{"compound": "Li₇CuF₉", "space_group": "P1", "method": "DFT-r2SCAN", "density [g cm⁻³]": 3.09, "ΔE vs. competing phases [meV atom⁻¹]": 34, "atomization energy per atom [eV per atom]": 4.24}